PBE gives a neutral Ta-on-Co antisite in TaNbCo4 (F-43m) (24-atom cell) an electronic density of states near the Fermi level (within about 0.4 eV) of 1.401 states/eV per atom and a largest local magnetic moment (spin contribution) of 0.002 μB.
r2SCAN+D3(BJ) gives a neutral Sn-on-Cd antisite in CdB4Sn (Pmmm) (24-atom cell) an electronic density of states near the Fermi level (within about 0.4 eV) of 0.259 states/eV per atom.
PBEsol gives the point defect Vac_Pt^0 in B19 PtTi (Pmma, no. 51) (32-atom cell) an electronic density of states near the Fermi level (within about 0.4 eV) of 1.026 states/eV per atom.
PBEsol predicts that the point defect Vac_Co^0 (next to 9 Co and 3 Fe) in NiCo2Fe (P3m1, no. 156) (36-atom cell) has an electronic density of states near the Fermi level (within about 0.4 eV) of 1.097 states/eV per atom, a spin polarisation in the vicinity of the Fermi level of -39.56 %, a net spin magnetisation per cell of 55.05 μB and a largest local magnetic moment (spin contribution) of 2.354 μB.
r2SCAN+rVV10 gives RuIr2NiSi8 (Cmmm) an electronic density of states near the Fermi level (within about 0.4 eV) of 0.321 states/eV per atom.
rev-vdW-DF2 predicts that Mo2ZrS6 (Cm, no. 8) has an electronic density of states near the Fermi level (within about 0.4 eV) of 0.504 states/eV per atom.
r2SCAN gives Ga4As3N (P-43m, no. 215) (remark: doubtful) an electronic density of states near the Fermi level (within about 0.4 eV) of 0.070 states/eV per atom.
PBEsol gives the point defect Mn_Ni in NiRuMo6 (Pm-3, no. 200) (1 in 4) an electronic density of states near the Fermi level (within about 0.4 eV) of 1.082 states/eV per atom, a spin polarisation in the vicinity of the Fermi level of 3.80 %, a net spin magnetisation per cell of 0.927 μB and a largest local magnetic moment (spin contribution) of 1.818 μB.
PW91 predicts that NbMoN2 (Pmm2) has an electronic density of states near the Fermi level (within about 0.4 eV) of 0.391 states/eV per atom.
PBEsol gives a neutral He interstitial in HfZrCN (R3m) (28-atom cell) an electronic density of states near the Fermi level (within about 0.4 eV) of 0.238 states/eV per atom.
vdW-DF predicts that the point defect Vac_C^0 (site 1 of 2) in W2Nb3C2N3 (P3m1, no. 156) (40-atom cell) has an electronic density of states near the Fermi level (within about 0.4 eV) of 0.274 states/eV per atom.
r2SCAN gives B substituting for C (site 3 of 3) in Hf6C5 (C2/m) (1 in 15) an electronic density of states near the Fermi level (within about 0.4 eV) of 0.208 states/eV per atom.